With HSE, we obtain for a neutral Ni vacancy defect (12-fold site) in Ni₁₂P₅ (space group P-1) (34 atoms per supercell) an electronic density of states near the Fermi level (within about 0.4 eV) of 0.361 states/eV per atom.
With HSE, we obtain for Sc17GaB36 (space group R-3m) an electronic density of states near the Fermi level (within about 0.4 eV) of 0.212 states/eV per atom.
Calculations on a neutral S vacancy defect (site 1 of 2) in NbMo₃S₂Se₆ (space group P3m1) (36 atoms per supercell) with rev-vdW-DF2 yield an electronic density of states near the Fermi level (within about 0.4 eV) of 0.314 states/eV per atom.
Calculations on an Al dopant on a Sn site (site 3 of 3) in Sn₅BiSe₆ (space group C2/m) (1 out of 20) with optB88-vdW (remark: doubtful: the cells may differ in a second way, such as a distortion that only some of them made, so their differences needn't come from the stated change) yield an electronic density of states near the Fermi level (within about 0.4 eV) of 0.241 states/eV per atom.
Calculations on a Pt dopant on a Ru site (site 5 of 5) in RuIr (space group Cm) (1 out of 15) with HSEsol yield an electronic density of states near the Fermi level (within about 0.4 eV) of 0.760 states/eV per atom.
With rev-vdW-DF2, we obtain for Ta₄IrC₂ (space group Cmcm) an electronic density of states near the Fermi level (within about 0.4 eV) of 0.491 states/eV per atom.
Calculations on a neutral Ag antisite on the Ca site in CaMg₂LaAg₄ (space group R-3m) (32 atoms per supercell) with GGA-PBEsol yield an electronic density of states near the Fermi level (within about 0.4 eV) of 0.533 states/eV per atom.
Calculations on a neutral Ga vacancy defect in LaGa₂Ge₂ (space group P-3m1) (30 atoms per supercell) with GGA-PBEsol yield an electronic density of states near the Fermi level (within about 0.4 eV) of 0.328 states/eV per atom.
With DFT-LDA, we obtain for a neutral Cu interstitial in Zr₃NiCu₂Al₃ (space group P31m) (27 atoms per supercell) an electronic density of states near the Fermi level (within about 0.4 eV) of 0.583 states/eV per atom.
Calculations on Ni₂AgIn (space group P-3m1) with N12 yield an electronic density of states near the Fermi level (within about 0.4 eV) of 0.823 states/eV per atom.
Calculations on Nb substituting for Ti in TiMnFe4 (space group F-43m) (1 in 4) with AM05 (remark: doubtful) yield an electronic density of states near the Fermi level (within about 0.4 eV) of 0.845 states/eV per atom, a spin polarization near the Fermi level of 11.03 %, a total spin moment per cell of 42.17 μ_B and a highest spin moment of any atom of 3.360 μ_B.
Calculations on Ag substituting for Y in ThSi2-type YSi2 (space group I41/amd) (1 in 18) with HSE yield an electronic density of states near the Fermi level (within about 0.4 eV) of 0.338 states/eV per atom.